Within GFN1-xTB (tight binding), Cu8Ga intermetallic (space group I4/mmm, tetragonal) ([001] axis strained uniaxially by +1%) is found to have a volume per atom of 14.6 Å^3/atom. Within MACE-MPA-0 (machine-learned potential), Ta6HfRu intermetallic (space group Fmmm, orthorhombic) is found to have a volume per atom of 17.9 Å^3/atom. SrCo3 intermetallic (space group R-3m, rhombohedral) was studied in DFT-HSE06, where its volume per atom equals 20.7 Å^3/atom. Within DFT-HSE06, Mn2Cd5Ga intermetallic (space group Pbam, orthorhombic) is found to have a volume per atom of 20.1 Å^3/atom. C2H6Mg (space group P21/c, monoclinic) was studied in PET-OMAD-S+D3(BJ) (machine-learned potential), where its volume per atom equals 7.9 Å^3/atom. Within DFT-r2SCAN, TiWRu3Al3 (space group Pmm2) is found to have a volume per atom of 14.5 Å^3/atom. Within SevenNet-l3i5 (machine-learned potential), CaPdBN (space group P4/nmm, tetragonal) (under biaxial strain of +2% in the (110) plane) is found to have a volume per atom of 14.2 Å^3/atom. Within PET-OMat-S (machine-learned potential), CdCu4In intermetallic (space group F-43m, cubic) is found to have a volume per atom of 15.0 Å^3/atom. Ti3Mo5 (space group P4/mmm) was studied in DFT-PBEsol, where its volume per atom equals 15.3 Å^3/atom. Ge2S2SeTe (space group Pm, monoclinic) (under biaxial strain of +1.5% in the (100) plane) was studied in rev-vdW-DF2, where its volume per atom equals 23.3 Å^3/atom. Within MACE-MPA-0 (machine-learned potential), Sc5IrIn4 intermetallic (space group P4/mmm, tetragonal) (under biaxial strain of -1% in the (001) plane) is found to have a volume per atom of 21.4 Å^3/atom. Fe2CoNi5 intermetallic (space group Pmmm, orthorhombic) ([001] axis strained uniaxially by +1.2%) was studied in DFT-PBEsol, where its volume per atom equals 10.6 Å^3/atom. Within PET-MAD-S 1.6 (machine-learned potential), PbSi2Ge3 (space group F222) is found to have a volume per atom of 24.6 Å^3/atom. Rb2Ag2HfSe4 (rubidium silver hafnium selenide) (space group C222, orthorhombic) was studied in DFT (LDA), where its volume per atom equals 27.2 Å^3/atom. Within LAK, LaCdPb intermetallic (space group P63mc, hexagonal) is found to have a volume per atom of 31.3 Å^3/atom. Within DFT-r2SCAN, W3Pt intermetallic (space group Pm-3n, cubic) (under biaxial strain of -1% in the (001) plane) is found to have a volume per atom of 15.5 Å^3/atom.